Task: estimate the GLLB-SC result for tetragonal BiPSSr<sub>4</sub> [I4mm] (at 1 GPa).
Answer: hole effective mass (harmonic mean over directions) 0.587 m_0

Task: estimate the rVV10 result for monoclinic C<sub>13</sub>H<sub>10</sub>N<sub>4</sub>S<sub>5</sub> [C2].
Answer: hole effective mass (harmonic mean over directions) 3.708 m_0